Calculated properties

| compound | space group | functional | volume [Å³/atom] |
|---|---|---|---|
| BiPbF$_7$ | P$\bar{1}$ | rVV10 | 16 |